Calculated properties

r²SCAN run on tetragonal SrRhPdSn₂ in P4/nmm finished: 4d orbital population per Rh atom (occupied states) = 8.6, Rh 4d-band center vs. EF (occupied states) = -2.30 eV, 4d orbital population per Pd atom (occupied states) = 9.4, Pd 4d-band center vs. EF (occupied states) = -3.21 eV, 5s orbital population per Sn atom (occupied states) = 1.5, Sn 5s-band center vs. EF (occupied states) = -7.68 eV
r²SCAN run on monoclinic Li₂BaP₂O₇ in C2/c finished: 5p orbital population per Ba atom (occupied states) = 5.9, Ba 5p-band center vs. VBM (occupied states) = -10.14 eV, 3p orbital population per P atom (occupied states) = 1.1, P 3p-band center vs. VBM (occupied states) = -4.84 eV, 2p orbital population per O atom (occupied states) = 5.1, O 2p-band center vs. VBM (occupied states) = -2.51 eV
r²SCAN run on hexagonal ThHg₂ in P6₃/mmc finished: 6d orbital population per Th atom (occupied states) = 3.3, Th 6d-band center vs. EF (occupied states) = -2.33 eV, 5f orbital population per Th atom (occupied states) = 0.5, Th 5f-band center vs. EF (occupied states) = -1.61 eV, 5d orbital population per Hg atom (occupied states) = 9.8, Hg 5d-band center vs. EF (occupied states) = -7.91 eV
r²SCAN run on triclinic YbPd(CO₃)₂ in P1̄ finished: 2p orbital population per C atom (occupied states) = 1.4, C 2p-band center vs. EF (occupied states) = -8.37 eV, 2p orbital population per O atom (occupied states) = 4.7, O 2p-band center vs. EF (occupied states) = -5.63 eV